Relaxed structures from a DFT study of Ag on Ti's site in SrTiO3 (I4/mcm)

They can include metastable forms, forms that only their symmetry keeps from distorting, and reference structures, such as a clean host or a free molecule. Many lattices were held, and may come from another functional. Learned potentials proposed many of the starting structures, and made any amorphous part.

A supercell with the defect (1 Ag, 78 O, 26 Sr and 25 Ti atoms, charge -1), relaxed in HSE06:
130
Lattice="11.0356 -5.5178 0 8.2767 8.2767 3.913 -2.7588 2.759 11.7386" pbc="T T T"
Sr 11.032 -2.783 1.939
O 8.119 -2.715 1.888
O 5.666 -0.088 1.888
O 11.186 -0.073 1.888
Sr 2.81 -0.01 1.944
O 2.612 2.732 1.905
Sr 8.281 0.008 1.963
Sr 5.531 2.77 1.964
O 9.684 -4.161 3.721
O 9.673 -1.401 3.748
O 4.165 1.373 3.706
O 9.684 1.351 3.742
O 15.198 1.356 3.749
O 4.146 -1.405 3.805
O 4.17 4.14 3.753
O 9.658 4.109 3.804
O 15.167 4.125 3.78
Ti 8.278 -2.755 3.917
Ti 5.516 0.021 3.945
Ti 11.029 0.001 3.932
O 6.921 1.332 3.913
O 12.437 1.348 3.908
Ti 13.799 2.747 3.94
Ti 8.289 2.779 3.936
Ti 5.498 5.495 3.94
Ti 11.066 5.519 3.914
O 6.901 -1.415 3.998
O 12.448 -1.405 3.971
Ti 2.743 2.733 3.958
O 6.905 4.091 3.973
O 12.408 4.094 4.013
O 6.905 6.838 4.028
O 1.427 1.384 4.095
O 8.471 -2.838 5.745
Sr 8.293 0.025 5.848
O 10.927 -0.008 5.787
O 5.356 0.074 5.788
O 2.968 2.749 5.825
O 8.41 2.687 5.805
O 13.957 2.682 5.798
O 5.387 5.486 5.825
O 10.9 5.56 5.83
Sr 11.056 -2.753 5.872
Sr 2.762 0.004 5.905
Sr 13.792 -0.015 5.878
Sr 16.554 2.743 5.865
Sr 5.544 2.756 5.891
Sr 11.033 2.765 5.881
Sr 8.284 5.543 5.878
Sr 13.783 5.517 5.881
O 8.646 8.129 6.126
O 6.902 -1.356 7.467
O 12.423 1.348 7.648
O 12.461 4.099 7.639
O 1.39 1.362 7.72
O 6.9 1.368 7.707
O 1.41 4.111 7.657
O 6.938 4.116 7.666
Ti 8.268 -2.731 7.769
O 9.688 -1.412 7.813
Ti 5.552 -0.022 7.839
Ti 13.765 2.769 7.844
O 9.696 4.081 7.826
O 15.201 4.086 7.832
O 6.894 6.866 7.76
Ti 8.264 8.284 7.834
Ti 11.048 0.004 7.853
O 4.139 1.334 7.911
O 9.669 1.33 7.873
O 15.188 1.319 7.889
Ti 2.785 2.761 7.861
Ti 8.276 2.771 7.854
O 4.175 4.088 7.888
Ti 5.515 5.528 7.862
Ti 11.012 5.547 7.868
O 9.693 6.81 8.097
O 7.932 -2.707 9.477
O 5.702 -0.118 9.701
O 11.206 -0.038 9.709
O 13.633 2.702 9.704
O 2.637 2.769 9.731
O 8.183 2.76 9.719
O 5.659 5.445 9.743
O 11.235 5.373 9.75
Sr 13.784 5.515 9.75
Sr 2.765 -0.007 9.773
Sr 8.295 -0.021 9.79
Sr 0.024 2.763 9.776
Sr 5.534 2.754 9.79
Sr 11.024 2.758 9.792
Sr 2.773 5.517 9.794
Sr 8.267 5.518 9.814
Sr 5.517 8.265 9.76
O 8.131 8.28 9.83
O 9.685 -1.371 11.534
O 4.18 1.348 11.528
O 15.159 4.082 11.461
O 9.694 1.361 11.573
O 4.152 4.098 11.628
O 9.664 4.115 11.623
O 4.161 6.851 11.574
O 9.7 6.858 11.575
O 6.924 1.343 11.732
Ti 11.021 5.528 11.746
O 12.45 6.846 11.734
Ti 8.264 8.311 11.728
Ti 5.505 0.003 11.763
Ti 11.043 0.027 11.777
O 1.419 1.323 11.757
O 12.436 1.314 11.793
Ti 2.777 2.776 11.763
Ti 8.273 2.762 11.772
Ti 13.813 2.8 11.757
O 1.397 4.086 11.802
O 6.913 4.09 11.802
O 12.428 4.066 11.834
Ti 5.517 5.544 11.768
O 6.915 6.844 11.796
O 6.9 9.619 11.847
O 6.877 -1.389 11.923
O 13.994 2.733 13.63
O 5.401 5.512 13.644
O 10.933 5.526 13.64
Sr 11.035 2.755 13.705
Sr 8.285 5.527 13.698
Sr 13.752 5.51 13.713
O 8.446 8.182 13.663
Sr 5.539 8.3 13.702
O 6.95 9.617 15.405
Ag 5.533 11.019 15.63
